Calculated properties

formula & symmetry & case & method & remark & result \\
\hline
Hg$_2$Zn$_3$S$_3$Se$_2$ & R3m, no. 160 & - & PBEsol & without LO-TO splitting & highest Γ-point phonon frequency 328 1/cm \\
InAlO3 & C2/m & - & r²SCAN+D3(BJ) & - & E$_{form}$ -2.51 eV per atom \\
AcSCl & F-43m & +0.5% biaxial strain in the (111) plane & BEEF-vdW & - & calculated minimum direct band gap 3.871 eV \\
TaNb$_2$W$_3$ & P2/m, no. 10 & - & r2SCAN & - & DOS within ~0.4 eV of E$_F$ 0.745 states/eV per atom; highest phonon frequency at q = 0 for the cell used in the calculation 269.8 1/cm \\
CuIn4AlSe8 & P-42m & - & PBEsol & - & volume per atom 26.6 Å³/atom \\
InGaSe$_2$ & P3m1, no. 156 & at 2 GPa & DD-PBE0 & - & calculated minimum direct band gap 1.189 eV \\
Mg3Rh4Al & P4/mmm & - & optB86b-vdW & - & E$_{form}$ -0.63 eV per atom \\
NiCuAl2 & Fm-3m & - & rSCAN & - & volume per atom 12.2 Å³/atom \\